Calculated properties

When Ba2BiV2O7(PO4) (No. 14) is calculated with r2SCAN, the average electron effective mass is 5.10 m0. We ran r2SCAN on MgTe6O13 (No. 148) and found that its in-plane (ab) hole effective mass is 4.3 m0 and its hole effective mass along the c axis is 9.3 m0. When BaSrAuGe3 (Fmmm) is calculated with r2SCAN, the ε2 at 0.5 eV excluding the intraband (Drude) term is 19, the ε2 at 0.75 eV excluding the intraband (Drude) term is 30, the ε2 at 1 eV excluding the intraband (Drude) term is 22, the ε2 at 1.25 eV excluding the intraband (Drude) term is 15, the ε2 at 1.5 eV excluding the intraband (Drude) term is 13 and the ε2 at 2 eV excluding the intraband (Drude) term is 20. We ran r2SCAN on La3MgCo8 (P3m1) and found that its net magnetization is 0.00 μ_B/atom.